Simulation summary

Calculations on the (1 0 0) face of Al$_3$Sc$_5$ (space group I4/mmm) (slab thickness = 4.3 Å) with DFT-LDA yield a mean density of states in a window of roughly ±0.2 eV centred on E$_F$ of 1.626 states/eV per atom.

Calculations on HgCd$_5$SSe$_5$ (space group R3) with r2SCAN meta-GGA yield a unit cell dimension a of 7.471 Å and a unit cell dimension c of 21.12 Å.

With DFT (PBEsol), we obtain for neutral interstitial C in SnGe$_2$C (space group P-6m2) (32-atom simulation cell, with respect to the elemental phases) a defect formation enthalpy ΔH$_f$ of 3.4 eV.

With PBEsol+DMFT, we obtain for nickel phosphorus triselenide (NiPSe$_3$) (space group R-3) (remark: not the ground state) a maximum PM-phase persistent d-shell moment of 1.799 μ_B and a largest instantaneous d-shell moment m$_{inst}$ of 1.866 μ_B.

With DFT (PBEsol), we obtain for scandium monoselenide (ScSe) (space group P6$_3$/mmc) a mean density of states in a window of roughly ±0.4 eV centred on E$_F$ of 0.680 states/eV per atom.

Calculations on Al-site Na in w-aluminum nitride (substitution level 1/24) with r2SCAN meta-GGA yield a substitution energy E$_{sub}$ of 7.5 eV.

With DFT (PBEsol), we obtain for a neutral Sr vacancy in SrAl12 (space group I4/mmm) (52-atom cell, Al-rich) a defect formation enthalpy ΔH$_f$ of 1.9 eV.

With HSE06 hybrid DFT, we obtain for barium thiosilicate (Ba$_2$SiS$_4$) (space group P2$_1$/m) an average nearest-neighbor distance for sulfur atoms of 2.119 Å.

Calculations on the (1 1 0) face of Ga$_4$PdLa (space group Cmcm) (slab thickness = 12.5 Å) with PET-OMat-S (machine-learned potential) yield a surface formation energy of 0.9 J/m2.

With DFT-LDA, we obtain for Sc2S2Se (space group Immm) a m$_h$* (harmonic average over directions) of 0.314 m_e.

With optB88-vdW, we obtain for the (0 0 1) face of VTiGe (space group I4/mmm) (slab thickness = 13.8 Å) a WF of 3.7 eV.

With r2SCAN meta-GGA, we obtain for the (11-20) face of CoLaPoO$_6$ (space group P312) (slab thickness = 10.4 Å) an ionization potential (IP) of 6.0 eV.